[r2SCAN] Al2ZnMgY4 (R-3m, #166): average Bader volume of Y = 18.7 Å³, average Bader volume of Mg = 12.8 Å³, average Bader volume of Zn = 27.2 Å³, average Bader volume of Al = 38.7 Å³
[r2SCAN] Fe2CsAs2 (I4/mmm, #139): average Bader volume of Cs = 34.9 Å³, average Bader volume of Fe = 13.6 Å³, average Bader volume of As = 29.8 Å³
[r2SCAN] Sn4Cu4Sr3 (I-43m, #217): average Bader volume of Sr = 20.7 Å³, average Bader volume of Cu = 16.4 Å³, average Bader volume of Sn = 34.0 Å³
[r2SCAN] BiNi3La3 (P6_3/m, #176): average Bader volume of La = 25.9 Å³, average Bader volume of Ni = 16.6 Å³, average Bader volume of Bi = 45.9 Å³
[r2SCAN+U] Co6O5F7 (P1, #1): average Bader volume of Co = 8.0 Å³, average Bader volume of O = 12.0 Å³, average Bader volume of F = 11.5 Å³
[r2SCAN] In6Ni6Sr (Immm, #71): average Bader volume of Sr = 16.6 Å³, average Bader volume of Ni = 14.5 Å³, average Bader volume of In = 19.1 Å³
[r2SCAN] Rh3Fe2 (P-3m1, #164): average Bader volume of Fe = 10.8 Å³, average Bader volume of Rh = 15.4 Å³
[r2SCAN] Mn2Ca2As2N (I4/mmm, #139): average Bader volume of Ca = 13.5 Å³, average Bader volume of Mn = 11.1 Å³, average Bader volume of As = 32.9 Å³, average Bader volume of N = 12.5 Å³
[r2SCAN] CdAuCa (Pnma, #62): average Bader volume of Ca = 14.5 Å³, average Bader volume of Au = 32.1 Å³, average Bader volume of Cd = 24.0 Å³
[r2SCAN+rVV10] C6H8F12N4Ta2 (P2_1/c, #14): average Bader volume of Ta = 8.6 Å³, average Bader volume of C = 10.0 Å³, average Bader volume of N = 11.9 Å³, average Bader volume of H = 3.6 Å³, average Bader volume of F = 16.3 Å³
[r2SCAN] GaCu3Pt2 (C2/c, #15): average Bader volume of Pt = 18.0 Å³, average Bader volume of Cu = 10.8 Å³, average Bader volume of Ga = 11.2 Å³
[r2SCAN] SrCaAgSi3 (Fmmm): average Bader volume of Sr = 19.1 Å³, average Bader volume of Ca = 14.8 Å³, average Bader volume of Ag = 26.1 Å³, average Bader volume of Si = 25.5 Å³